At the BLYP level, tetragonal CoW6Ta in P4/mmm, tetragonal shows a magnetic moment of 0.20 μB/atom.

At the r²SCAN level, Cr3Rh13 in Amm2 (at 16 GPa) shows a density of states within about 0.4 eV of the Fermi level of 1.019 states/eV per atom and a spin polarisation near the Fermi level of 13.00 %.

According to HSE, Sr2Ca2P2Se in I4/mmm (at 1 GPa) has a lattice constant a of 5.169 Å, a lattice constant c of 15.93 Å, a density of 3.092 g/cm³, a mean distance to the nearest neighbour of 2.794 Å and a mean distance from the P site to its 9 nearest neighbours of 3.467 Å.

At the HSE level, rhombohedral Al3GaMg2O8 in R3m, rhombohedral (-1.2% (10-10) biaxial strain) shows a lattice constant c of 13.98 Å, a density of 4.130 g/cm³, a mean distance to the nearest neighbour of 1.877 Å, a shortest distance from Mg to its first shell of neighbours of 1.906 Å, a longest distance from Mg to its first shell of neighbours of 2.031 Å and a strain normal to the (10-10) plane of 0.823 %.

At the r²SCAN level, orthorhombic BiSn4Ga2As in Aem2, orthorhombic (+2.4% (001) biaxial strain) shows a volume of 32.2 Å³/atom.

According to optB88-vdW, AuSnSb in F-43m (remark: without LO-TO splitting) has a highest zone-center phonon of 93 cm-1.

At the r²SCAN level, triclinic In3AlScYTe6 in P1, triclinic shows a formation energy of -0.81 eV/atom.

At the r²SCAN level, orthorhombic lanthanum lutetium oxide shows a lattice constant a of 6.015 Å, a lattice constant b of 8.387 Å, a lattice constant c of 5.825 Å, a density of 8.179 g/cm³, a mean distance to the nearest neighbour of 2.243 Å and a shortest distance from O to its first shell of neighbours of 2.204 Å.

According to rVV10, monoclinic C6H9BrN2Se2 in C2/c, monoclinic (remark: without LO-TO splitting) has a highest zone-center phonon of 3045 cm-1.

At the GGA-PBEsol level, monoclinic Ta3Hf2Nb3C8 in P2/m, monoclinic shows a lowest optical phonon at the zone centre (negative if imaginary) of 101.7 cm⁻¹.

At the r²SCAN level, tetragonal NiPd2WGe2 in P-4m2, tetragonal shows a density of states within about 0.2 eV of the Fermi level of 0.941 states/eV per atom.

According to r²SCAN, tetragonal germanium(IV) selenide (GeSe2) in P4_12_12, tetragonal has a calculated band gap of 1.36 eV. In the lab, GeSe2 (amorphous) shows an optical gap of 2.1 eV (298 K).